| Compound | Case | Theory | Remark | Length of the breaking Ta-Cl bond in the transition state [angstrom] | Imaginary frequency of the transition state (magnitude, rigid slab) [1/cm] | net Bader charge on the adsorbate in the activated complex [e] | ΔZPE‡ (forward) [eV] |
|---|---|---|---|---|---|---|---|
| cleavage of Ta(CH3)3Cl2* into Ta(CH3)3Cl* + Cl* on an Al3Ta(110) slab terminated by Al and pre-covered by 5.0 C2H5 per nm² | 1.4 nm² cell | rev-vdW-DF2 | the barrier may be too high, as the path starts above the reactants' lowest state; the layer rearranges into a higher form than its reference, and a lower one may exist | 3.57 | 39 | -0.42 | -0.10 |